Calculated properties

r2SCAN ΔSCF on r2SCAN+rVV10 geometries run on pristine NiAl(110), B atom (bonded to 3 Cl, and to Ni of the surface) of intact adsorbed BCl3, coverage 1.08 per nm² (remark: not checked against measurements) finished: core-level B 1s binding-energy shift (relative to B bonded to 3 Cl in gaseous BCl3, after adding the adsorbate-free surface's work function) = -3.95 eV, initial-state part of the B 1s shift (relative to B bonded to 3 Cl in gaseous BCl3, after adding the adsorbate-free surface's work function) = -0.80 eV, final-state (screening) part of the B 1s shift (relative to B bonded to 3 Cl in gaseous BCl3, after adding the adsorbate-free surface's work function) = -3.15 eV
transition-state theory on optB88-vdW//r2SCAN+rVV10 run on pristine TiN(100), dicarbonyl(methylcyclopentadienyl)(nitrosyl)molybdenum adsorbed on a full inhibitor layer of acetic acid (bound by AcOH → C2H3O2* + ½ H2; 5.6 per nm²), less one molecule per cell,, 1.78 nm² cell (remark: not checked against measurements; its electronic state is in doubt; with estimated vibrations) finished: Arrhenius activation energy of molecular desorption (250 °C) = 1.38 eV, log10 of the rate constant of molecular desorption in s⁻¹ (150 °C) = 4.0, log10 of the rate constant of molecular desorption in s⁻¹ (250 °C) = 7.2, log10 of the rate constant of molecular desorption in s⁻¹ (350 °C) = 9.3
HSE06 on r2SCAN geometries run on amorphous InGaZnO4 of low density (5.53 g/cm³), O atom (bonded to 1 In and 3 Zn; 2.77 Å from the defect) at an O vacancy (charge 0; the missing O was bonded to 2 Ga and 3 Zn; nearest metals Zn at 1.7 Å, Ga at 1.7 Å, Ga at 2.3 Å, Zn at 2.4 Å and Zn at 2.5 Å) (remark: such values missed their lab check; a learned potential made the glass) finished: quadrupole coupling C_Q of ¹⁷O = 1.96 MHz
ωB97M-V//ωB97X-D3(BJ) run on gaseous OsS⁻, quartet, anion of: osmium monosulfide finished: electronic energy of the sextet relative to the quartet = 0.28 eV
rev-vdW-DF2//r2SCAN+rVV10 run on β-ZrF4(100), reaction Zr(acac)3* + F* → Zr vacancy + ZrF(acac)3(g) at a top Zr atom (originally bonded to 6 F), 1.54 nm² cell (remark: not checked against measurements; a state may be metastable; crowded by its periodic images) finished: desorption energy of the etch product = 3.18 eV
ωB97X-D3(BJ) run on gaseous ZrCl3(NEt2), name: trichloro(diethylamido)zirconium finished: shortest Zr-Cl distance (center to ligand) = 2.339 Å, longest Zr-Cl distance (center to ligand) = 2.355 Å, Zr-N distance = 1.962 Å, smallest Cl-Zr-Cl angle = 110 degrees, largest Cl-Zr-Cl angle = 112 degrees, smallest Cl-Zr-N angle = 106 degrees
HSE run on diamond cubic Si (Fd-3m), interstitial C next to interstitial N, charge 0, spin 1/2, about Cs symmetry, nucleus: Si with 1 C at 1.79 Å and 3 Si at 2.33 to 2.39 Å, 1.79 Å from the atom with the most spin (remark: the isotropic part lacks core polarization) finished: principal ²⁹Si hyperfine value (smallest in size) = 30.0 MHz, principal ²⁹Si hyperfine value (middle in size) = 30.6 MHz, principal ²⁹Si hyperfine value (largest in size) = 33.1 MHz
ωB97M-V/SMD//B3LYP-D4 with 12 explicit outer waters run on formation of [MoO₂(C₂H₄NO₂)(OH)(H₂O)] and H₂O from [MoO₂(OH)₂(H₂O)] and C₂H₅NO₂ in aqueous solution, ligand, in any protonation state: acetohydroxamate (remark: not checked against measurements, and ωB97M-V/SMD's mean absolute error on binding constants is 1.8 log units) finished: log10 of the equilibrium constant at 25 °C = 8.7, standard Gibbs energy of reaction at 25 °C = -49.4 kJ/mol
harmonic transition-state theory on optB88-vdW//rev-vdW-DF2 run on the reaction C2H4* → CH2CH* + H* on Rh(111) precovered with 6.0 CH3C per nm², 1.01 nm² cell (remark: the same calculation in rev-vdW-DF2 missed its lab check on clean surfaces' barriers) finished: log10 of the forward rate constant in s⁻¹ (200 °C) = 6.5, log10 of the forward rate constant in s⁻¹ (300 °C) = 7.5, log10 of the forward rate constant in s⁻¹ (400 °C) = 8.3, log10 of the backward rate constant in s⁻¹ (300 °C, per site at unit coverages) = 7.0
HSE06 on r2SCAN geometries run on In-Ga-O in the amorphous phase (In:Ga at. ratio 1:5), O atom (bonded to 3 Ga at 1.82 to 1.92 Å), defect-free, quenched sample 1 (remark: such values missed their lab check; a learned potential made the glass) finished: quadrupole coupling C_Q of ¹⁷O = 5.78 MHz
rev-vdW-DF2 run on Ta(CH₃)Br₄(ads) on Al₃Ta(110) with Al termination (remark: this method missed its lab check) finished: formation energy (against Ta(s), HBr(g), CH4(g) and H2(g)) = -4.47 eV
ωB97M-V//ωB97X-D3(BJ) run on gas-phase dissociative electron attachment e⁻ + SiMe2F → SiMeF + CH3⁻ (remark: not checked against measurements) finished: thermochemical threshold energy at 0 K = 2.16 eV